Simulation summary

Ge5SiC2 in R3m (+2% biaxial strain in the (0001) plane, other dimensions held) was studied in DFT (PBE), where its strain energy per atom equals 8.637 meV/atom and its mean in-plane stress σ∥ (positive = tensile) equals 3.849 GPa.
Within PET-OMat-S (machine-learned potential), Cs2PbSnBr6 in P4/mmm ((110) plane strained biaxially by +2.4%, remaining dimensions unchanged) is found to have a strain energy per atom of 6.100 meV/atom and a mean in-plane stress σ∥ (positive = tensile) of 0.913 GPa.
SnSi2Ge3 in Imm2 ((001) plane strained biaxially by +2.4%, remaining dimensions unchanged) was studied in GFN1-xTB (tight binding), where its strain energy per atom equals 13.59 meV/atom and its mean in-plane stress σ∥ (positive = tensile) equals 3.493 GPa.
ScGaAl2N4 in Pm (+0.75% uniaxial strain along [010]) was studied in PET-MAD-S 1.6 (machine-learned potential), where its strain energy per atom equals 0.512 meV/atom and its applied uniaxial stress (σ > 0 for tension) equals 1.895 GPa.